DFT results

We ran r2SCAN-D4//ωB97X-D3(BJ) on gaseous Mo(iPrCp)H2 (name: dihydrido(isopropylcyclopentadienyl)molybdenum) and found that its ΔEel(quartet → doublet) is 0.21 eV.